Computed values

At the r²SCAN level, Sr$_6$NiPt (P-31c, trigonal) shows a total magnetic moment per atom of 0.0 μB per atom.
At the r2SCAN+rVV10 level, SrCuScTe$_3$ (Cmcm, orthorhombic) shows an atomic volume of 27 Å³ per atom.
According to r2SCAN shifted to the HSE06 gap, Cs$_2$Rb$_4$Be$_2$O$_5$ (C2/m, monoclinic) has a static refractive index n(0) of 1.75, a high-frequency dielectric constant ε$_∞$ of 3.06, a n at 589 nm of 1.78, a double refraction at long wavelengths of 0.021, an optical birefringence at 589 nm of 0.022 and an Abbe number (ν$_d$) of 30.
At the r²SCAN level, Sc$_5$In$_2$Sb (I4/mcm, tetragonal) shows a Sb 5s electron count per atom (filled states) of 1.6, an occupied Sb 5s band center relative to the Fermi level of -10.06 eV, a Sb 5p electron count per atom (filled states) of 4.0 and an occupied Sb 5p band center relative to the Fermi level of -3.30 eV.
At the r2SCAN+rVV10 level, KTl2USe4 (P2/m, #10) shows a shortest U–Se bond length of 2.67 Å, a shortest Tl–Se bond length of 3.15 Å and a shortest K–Se bond length of 3.17 Å.
At the r²SCAN level, Ti$_6$NiP$_2$ (P-62m, hexagonal) shows a σ$_{abs}$/V for a small spherical nanoparticle in water at λ = 400–700 nm of 14 μm²/μm³ and a σ$_{abs}$/V for a small spherical nanoparticle in water at λ = 700–1350 nm of 4.1 μm²/μm³.
According to r2SCAN+rVV10, CaLa$_2$ScBi$_4$ (P2/m, monoclinic) has an atomic volume of 33 Å³ per atom.
According to r2SCAN+rVV10, C12H11CdCl2N5O3 (P-1) has a C45 of 6.0 GPa, a C46 of -4.9 GPa and a C56 of -3.9 GPa.
According to r²SCAN, Mg$_5$Al$_2$ (C2/m, monoclinic) has a real permittivity ε′ at 633 nm of -36 and an imaginary permittivity ε″ at 633 nm of 18.
According to r²SCAN, HfMnAl (Amm2, orthorhombic) has a shortest Mn–Mn bond length of 2.46 Å, a shortest Al–Al bond length of 2.53 Å, a shortest Mn–Al bond length of 2.55 Å, a shortest Hf–Al bond length of 3.00 Å and a shortest Hf–Mn bond length of 3.00 Å.
At the r2SCAN+rVV10 level, C$_{16}$H$_{14}$Cu$_2$I$_2$S$_2$ (P-1, triclinic) shows a rate of change of the band gap with pressure of 24.5 meV/GPa, a calculated volume deformation potential of the band gap a$_V$ of -0.32 eV, a calculated rate of change of the minimum vertical gap with the natural logarithm of volume of -0.36 eV and a bulk modulus (K) of 13.2 GPa.
According to r2SCAN+rVV10, Rb2CeThS4 (P2/m) has a plasma frequency ω$_p$ of 1.49 eV, an RMS Fermi velocity of 1.93 ×10⁵ m/s, a ρ$_{0λ}$ product of 46.3 ×10⁻¹⁶ Ω m², a minimum plasma energy ħω_p of 0.93 eV, a largest intraband plasma frequency of 1.71 eV and a best-axis ρλ of 34.7 ×10⁻¹⁶ Ω m².